Mg2BiSb3O12 (Cmm2)
functional: DFT-PBEsol
mean electron effective mass: 0.24 m_e